Simulation summary

Task: estimate the HSE result for C in an interstitial position in diamond cubic Si (charge -1, spin 1/2, about Cs symmetry, nucleus: Si with 1 C at 1.81 Å and 3 Si at 2.32 to 2.44 Å, 2.71 Å from the atom with the most spin) (remark: the isotropic part lacks core polarization).
Answer: ²⁹Si HFC A_xx (principal value of smallest magnitude) -44.1 MHz, ²⁹Si principal hyperfine coupling constant (intermediate in magnitude) -44.7 MHz and largest-magnitude principal value of the ²⁹Si hyperfine tensor -46.9 MHz

Task: estimate the HSE result for a complex of H in an interstitial position and a substitutional Al impurity at the Si site in 4H-SiC (4H polytype, charge -1, spin 1/2, on the quasi-cubic site of Si, about Cs symmetry, nucleus: Si with 4 C at 1.89 to 1.91 Å and 1 H at 2.02 Å, 2.02 Å from the atom with the most spin) (remark: this charge is never the stable one; the isotropic part lacks core polarization).
Answer: ²⁹Si HFC A_xx (principal value of smallest magnitude) -28.0 MHz, ²⁹Si principal hyperfine coupling constant (intermediate in magnitude) -29.1 MHz and largest-magnitude principal value of the ²⁹Si hyperfine tensor -29.6 MHz